* Nb2WCo4Ag (Pmmm), -3% uniaxial strain along [100]: PET-OMat-S (machine-learned potential) strain energy 4.588 meV atom⁻¹, uniaxial stress σ (positive in tension) -3.521 GPa
* CuAlS2 (P42/m): HSE06 formation energy from the elements -0.87 eV/atom